HSE06 predicts that rhombohedral Cd5 S1 Se3 Te1(112̄0) (R3m) (8.6 Å film) has a calculated band gap of 2.2 eV.
HSEsol gives the (100) surface of Ti2Nb3Ru5 (C2/m) (19.4 Å film) a calculated band gap of 0.0 eV.